Computed values

Formula & Space group & Case & Method & Result \\
\hline
YScN2 & C2 & +1% biaxial strain in the (010) plane & DFT-r2SCAN & longest Y bond length in the first coordination shell 2.438 Å; strain perpendicular to the (010) plane -0.471 % \\
BSb & P42/mnm & +2.4% shear strain between [110] and [001] & PET-OMAD-S (machine-learned potential) & E$_{strained}$ − E$_{unstrained}$ 1.899 meV atom⁻¹; shear component of the stress tensor 1.359 GPa \\
Y2Re2CSi2 & C2/m & at 6 GPa & MACE-MPA-0 (machine-learned potential) & volume 16.4 Å³ per atom \\
zinc-blende beryllium sulfide & - & +2% biaxial strain in the (001) plane & DFT-PBEsol & hole effective mass m$_h$* harmonically averaged over directions 0.470 m_e; E$_{strained}$ − E$_{unstrained}$ 5.481 meV atom⁻¹; mean in-plane normal stress in the tension-positive convention 3.211 GPa \\